DFT results

With PBE0-D3(BJ)//ωB97X-D3(BJ), we obtain for the gas-phase reaction GeH2I2 + HI → GeHI3 + H2 a reaction enthalpy at 298 K of -65.6 kJ/mol.
Calculations on an O atom (bonded to 2 Ga and 1 Zn; 2.68 Å from the defect) at an O vacancy holding one H (charge +1; as H on metal; the missing O was bonded to 1 Ga and 3 Zn; nearest metals Zn at 1.6 Å, Ga at 2.3 Å, Zn at 2.5 Å, Ga at 3.0 Å and Zn at 3.2 Å) in amorphous In-Ga-Zn oxide (In:Ga:Zn = 1:3:6) with HSE06 on r²SCAN geometries (remark: such values missed their lab check; a learned potential made the glass) yield a quadrupole coupling C_Q of ¹⁷O of 3.86 MHz.
Calculations on a surface O atom (bonded to 3 Al; 1.3 Å below the adsorbate-free surface's top heavy atom) beside intact adsorbed RuCp2 on bare amorphous Al2O3 substrate (adsorption density 0.90 nm⁻²) with r²SCAN on r²SCAN+rVV10 geometries (remark: one small patch, and a learned potential made the glass; a bond of the surface opens) yield a Bader charge of O (ground state) of -1.66 e and a Bader charge of O (with the core hole, counting its charge) of -0.94 e.
With PBEsol, we obtain for a Ga interstitial (Ga_{i}) in InP (in the lowest-lying minimum on its diffusion path) (remark: the same calculation in r2SCAN missed its lab check) a relaxation volume (charge +1, Fermi level at the valence band top) of 21.4 Å³ and a relaxation volume (charge +1, Fermi level at the conduction band bottom) of 34.2 Å³.
With TASK, we obtain for a Ge vacancy near the interface of SiO2 on relaxed Si0.25Ge0.75(001) (3.3 Å into the Si0.25Ge0.75 from interface 2, at a site bonded to 3 Ge + 1 Si) (remark: one site in one model; one charge is only metastable; a nearby site is lower; a lower state of another sort isn't counted; the same calculation in HSE06 missed its lab check) a transition level above valence band of Si0.25Ge0.75 (+1/0) of -0.37 eV and a transition level above valence band of Si0.25Ge0.75 (-2/-3) of 1.12 eV.
With harmonic transition-state theory on RPBE//rev-vdW-DF2, we obtain for the reaction SiF2N(CH3)2* → N(CH3)2* + SiF2* on Mo/Si-terminated tetragonal MoSi2(110) a log10 of the forward rate constant in s⁻¹ (200 °C) of 3.1, a log10 of the forward rate constant in s⁻¹ (300 °C) of 4.9, a log10 of the forward rate constant in s⁻¹ (400 °C) of 6.2 and a log10 of the backward rate constant in s⁻¹ (300 °C, per site at unit coverages) of 6.4.
With HSE06 band edges on the r²SCAN+rVV10 line-up, we obtain for a ferroelectric Pca2_1 HfO2(001) film sandwiched between Ti-terminated TiN(111) electrodes under short-circuit conditions (8 cation planes thick, rock-salt TiN strained to fit the film, abrupt single-domain model, polarization counted from cubic fluorite, with 1/2 F added for each outermost cation at its top interface, polarized away from the top interface) (remark: this method missed its lab check) an electron barrier (interface that the polarization points away from) of 1.74 eV, an electron barrier (interface that the polarization points toward) of 1.68 eV, a hole barrier (interface that the polarization points away from) of 4.40 eV and a hole barrier (interface that the polarization points toward) of 4.46 eV.
With rev-vdW-DF2, we obtain for a bilayer of BiTeBr (Te-Bi-Br from the bottom) in AbC CbA stacking (stacking sequence read from the bottom up, capital letters denote anions) (remark: not checked against measurements; sensitive to the choice of valence shells) an energy relative to AbC AcB stacking of 84.98 meV per unit cell and an interlayer spacing between the facing atomic planes of 3.854 Å.
Calculations on the reaction Al(N(CH3)2)3* → Al(N(CH3)2)2* + N(CH3)2* on Al-terminated θ-CuAl2(001) precovered with 2.2 acac per nm² (1.83 nm² cell, acac: acetylacetonate) with rev-vdW-DF2 (remark: the layer has a lower arrangement that the search missed; the surface itself rearranges; the layer rearranges into a higher form than its reference, and a lower one may exist) yield a Al-N distance in the transition state (breaking bond) of 3.49 Å, a magnitude of the transition state's imaginary frequency (rigid slab) of 68 cm-1, a net Bader charge on the adsorbate in the transition state of -1.47 e and a zero-point correction to the forward barrier of -0.03 eV.
Calculations on an O atom (neighbours Ga at 1.91 Å (which has 5 O), In at 2.06 Å (5 O), In at 2.16 Å (6 O)) in In-Ga-Zn oxide (amorphous, 1:4:1 metal atomic ratio) (quenched sample no. 3, free of defects, convolved with a 1 eV broadening function, energies calibrated on the observed peak of ZnO) with r²SCAN with half a core hole (remark: not checked against measurements; a learned potential made the glass) yield a peak cross-section of the O K-edge absorption (1st of 2 peaks) of 0.88 Mb and a peak cross-section of the O K-edge absorption (2nd of 2 peaks) of 1.14 Mb.
With r²SCAN+rVV10, we obtain for a 4-atom Nb cluster on Pt(111) (unreacted with the surface) (remark: this method missed its lab check; the program warned about an electronic state) an energy of the heaped or upright form less the flat-lying form of 1.29 eV.
Calculations on an O atom (bonded to 3 In; 2.56 Å from the defect) at an O vacancy holding one H (charge +1; as H on metal; the missing O was bonded to 4 In; nearest metals In at 2.0 Å, In at 2.2 Å, In at 2.3 Å, In at 2.6 Å and In at 3.6 Å) in amorphous In-Ga oxide (In:Ga = 2:1) with r²SCAN (remark: such values missed their lab check; a learned potential made the glass) yield a quadrupole coupling C_Q of ¹⁷O of 5.57 MHz and a field-gradient asymmetry η of 0.37.
Calculations on the reaction Ru(cymene)(chd)* → Ru(cyclo[C(CH(CH3)2)CHCHC(CH2)CHCH])(chd)* + H* on Ru(0001) precovered with 7.5 O per nm² (1.59 nm² cell, chd: 1,3-cyclohexadiene, cymene: p-cymene) with optB88-vdW//rev-vdW-DF2 (remark: the same calculation in rev-vdW-DF2 missed its lab check on clean surfaces' barriers; includes a transfer of charge that depends on the cell, and is probably overstated) yield an activation barrier from the adsorbed reactant of 0.79 eV.
Calculations on an O atom (neighbours Ga at 1.81 Å (which has 4 O), In at 2.07 Å (5 O), In at 2.13 Å (6 O); 3.73 Å from the defect) at an O vacancy (charge 0; the missing O was bonded to 2 In, 1 Ga and 1 Zn; nearest metals Ga at 1.5 Å, In at 2.1 Å, In at 2.6 Å, Zn at 2.9 Å and Zn at 3.0 Å) in In-Ga-Zn oxide (amorphous, 3:2:1 metal atomic ratio) with r²SCAN with a full core hole (remark: such values missed their lab check; a learned potential made the glass) yield a shift of the onset of the O K-edge absorption (relative to the same atom without the defect) of -0.28 eV and a shift of the centroid of the O K-edge absorption (relative to the same atom without the defect) of 0.23 eV.
With r²SCAN, we obtain for an O atom (bonded to 1 Ga and 3 Zn at 1.93 to 2.02 Å) in amorphous Ga-Zn mixed oxide with a molar Ga-to-Zn ratio of 2:1 (melt-quench model no. 3, without defects) (remark: such values missed their lab check; a learned potential made the glass) a quadrupole coupling C_Q of ¹⁷O of -2.67 MHz and a field-gradient asymmetry η of 0.80.
Calculations on an Au-on-Ba substitution (AuBa) in tetragonal BaTiO3 with r²SCAN with HSE06 band edges (remark: the perfect host is probably unstable at 0 K; this method missed its lab check on levels) yield a zero phonon line (electron capture at charge 0) of 1.98 eV, a relaxation energy (electron capture at charge 0) of 1.65 eV, a mean phonon energy (electron capture at charge 0) of 42 meV and a classical barrier to nonradiative capture (electron capture at charge 0) of 0.02 eV.